DFT results

| compound | symmetry | functional | remark | result |
|---|---|---|---|---|
| trigonal AlGeTe$_{3}$ | P$\bar{3}$1m, no. 162 | rVV10 | doubtful | orientationally averaged effective hole mass (harmonic average) 0.543 m_0 |
| monoclinic F$_{8}$GeSnZr | Cm, no. 8 | HSE06 | - | orientationally averaged effective hole mass (harmonic average) 1.383 m_0 |
| monoclinic Cs$_{2}$HKO$_{8}$Se$_{2}$ | C2/m, no. 12 | PBEsol | doubtful | orientationally averaged effective hole mass (harmonic average) 5.155 m_0 |
| monoclinic Ag$_{2}$As$_{3}$Au$_{2}$O$_{8}$P | Pm, no. 6 | r²SCAN+D3(BJ) | - | orientationally averaged effective hole mass (harmonic average) 0.311 m_0; mixing energy relative to AgAuP$_{2}$O$_{4}$ and AgAuAs$_{2}$O$_{4}$ in the Pm structure 4.176 meV atom⁻¹ |
| Sr4Ta3NbO14 | Amm2 | PBEsol | doubtful | orientationally averaged effective hole mass (harmonic average) 1.976 m_0 |
| rhombohedral cadmium metastannate | R3c, no. 161 | PBEsol | - | orientationally averaged effective hole mass (harmonic average) 2.068 m_0; VRH shear modulus G 72.11 GPa; Hill Young's modulus E$_{H}$ 188.6 GPa; C11 297.4 GPa; C12 144.4 GPa; C13 109.6 GPa |
| monoclinic AsIn$_{3}$P$_{2}$ | Cc, no. 9 | r2SCAN | - | orientationally averaged effective hole mass (harmonic average) 0.122 m_0 |
| Sn4Hg2SeS2Te3 | Pm | PBEsol | doubtful: the gap is so narrow that the bands may be inverted | orientationally averaged effective hole mass (harmonic average) 0.309 m_0 |